First-principles data

| Compound | Space group | Case | Functional | E_form [eV per atom] | experiment |
|---|---|---|---|---|---|
| SnWO4 | I41/a | - | r2SCAN | -1.9 | SnWO4 (phase not stated): formation enthalpy = -1163 kJ/mol (298 K) |
| GaGeAs | P41212 | - | r²SCANh | -0.2 | - |
| Ba4Bi2ScTaO12 | P2/m | - | r2SCAN | -2.7 | - |
| Ba3CdCo2O6 | C2 | - | r²SCAN+U | -2.1 | - |
| Hf2Ti2Nb7Co | P4/mmm | - | r2SCAN | 0.0 | - |
| Sn2AsP | R3m | - | HSE06 | 0.0 | - |
| CdPd15Pt18Se30 | P-43m | - | r2SCAN | -0.3 | - |
| Be4Sb2SiTe3 | I-4m2 | - | r2SCAN | -0.3 | - |
| ScZr2Rh2PtIn3 | Amm2 | - | LDA | -0.8 | - |
| CaLa4O6 | C2/m | - | r2SCAN | -3.3 | - |
| La3GaN4 | Pmc21 | - | r2SCAN | -1.2 | - |
| Cu2Ga2Se3S | C2 | - | r2SCAN | -0.6 | - |
| Pd3GeO8 | R-3m | - | r2SCAN | -0.7 | - |
| Nb3Se | P42/nbc | no spin | r2SCAN | -0.3 | - |
| SnGe3Si4 | I-42m | - | HSE06 | 0.1 | - |
| SrCu4Zn2 | Pnma | - | r2SCAN | -0.1 | - |
| TlNbSe3 | Pnma | - | r²SCAN+rVV10 | -0.8 | - |
| LiCu2 | Fd-3m | - | r2SCAN | 0.0 | - |
| Ti3Ru3AsP2 | P-62m | - | r²SCAN+rVV10 | -1.0 | - |
| La5Mg3N7 | P63/mmc | - | r2SCAN | -1.3 | - |
| PtAuInBi | P-6m2 | - | r2SCAN | -0.3 | - |
| HfTi2O6 | P42/mnm | - | r2SCAN | -3.4 | - |
| C11b NbSi2 | - | - | r2SCAN | -0.4 | NbSi2 (P6222): formation enthalpy = -138.2 kJ/mol |
| K11In(PO4)4 | P1 | - | r²SCAN+rVV10 | -2.4 | - |